DFT-PBEsol predicts that AgCuAl₂O₄ (P6̄m2) (remark: doubtful) has a hole effective mass (harmonic mean over directions) of 6.704 m₀.

DSH gives BeMg₃SeTe₃ (P3m1) a theoretical Eg of 3.27 eV.

DFT-r2SCAN predicts that InAl₄Sb₄P (Cm) has a lowest zone-center optical phonon frequency (negative if imaginary) of 45.78 cm⁻¹.

DFT-PBEsol gives Hf3NbRu2Zn2 (I4mm) a polycrystalline longitudinal sound velocity of 4.478 km s⁻¹, a transverse elastic wave velocity in the polycrystal of 2.144 km s⁻¹ and a Debye temperature from elastic constants of 281.3 K.

BLYP gives MgAuZn2Se4 (I-42m) (+1.2% biaxial strain in the (001) plane) a volume per atom of 27.3 Å^3/atom.

r2SCAN+rVV10 gives Au₆Pd (P4/mmm) a DOS within ~0.2 eV of EF of 0.278 states/eV per atom.

DFT-PBEsol gives RbKAuBi (Ama2) a theoretical Eg of 0.94 eV.

DFT-r2SCAN gives MgRh5 (P-62m) (+1% biaxial strain in the (0001) plane) a cell length a of 4.765 Å, a lattice constant c of 4.350 Å, a mass density of 10.46 g/cm³, a ⟨dNN⟩ of 2.686 Å, a shortest bond length from Rh to its first coordination sphere of 2.679 Å and a d_max from Rh to its first coordination shell of 2.836 Å.

AM05 gives HgAs₂ (Pna2₁) a volume per atom of 27.4 Å^3/atom.

DFT-r2SCAN predicts that Ag₂SnSb (R3̄m) (remark: doubtful: it relaxed to a cell whose proportions differ from the given one's by over 8%) has a DOS within ~0.2 eV of EF of 0.385 states/eV per atom, an average band velocity magnitude at EF of 10.97 10⁵ m/s, a ħω_p (directional average) of 7.567 eV, an intraband plasma frequency ωp (E ∥ ab) of 7.070 eV, a ħω_p,c of 8.473 eV and a mean ρ0 × λ over crystal directions of 10.09 10⁻¹⁶ Ω m².

PET-OMat-S (machine-learned potential) predicts that GaAl₃N₃Sb (Amm2) has a lowest zone-center optical phonon frequency (negative if imaginary) of 74.58 cm⁻¹.

r2SCAN+rVV10 gives NaFePb₂O₆ (R3) a largest atomic spin magnetic moment of 2.341 μ_B.